With r2SCAN+rVV10, we obtain for Na4Ag2Se (space group I-42d) a ΔE_f of -0.31 eV/atom.
With r2SCAN, we obtain for Sn9As6OS2 (132) (space group Cm) a r²SCAN adsorption energy E_ads of molecularly adsorbed H2O of -0.40 eV.